C16H20Te2 (space group P-1) was studied in LDA (remark: doubtful: it includes the strain energy of another functional's geometry), where its E_f equals -0.04 eV/atom. Hf2S (space group P63/mmc) (+0.75% shear strain between [0001] and [11-20]) was studied in r2SCAN, where its DOS near EF (about ±0.2 eV) equals 0.423 states/eV per atom, its elastic strain energy equals 0.362 meV/atom and its shearing stress (τ) equals 0.794 GPa. cubic Cu4RhTa (space group F-43m) was studied in optB86b-vdW, where its E_f equals -0.12 eV/atom. triclinic C8H8OS2 (space group P-1) ((001) biaxial strain, ε∥ = +1.5%, ε⊥ = 0) was studied in rVV10, where its calculated band-gap energy equals 1.95 eV.